Within r²SCAN, cubic perovskite SrHfO3 is found to have a ΔE relative to I4/mcm of 26.20 meV/atom.
InTe [P63/mmc] was studied in PBE (remark: doubtful: it includes the strain energy of another functional's geometry), where its ΔE relative to I4/mcm equals 55.83 meV/atom.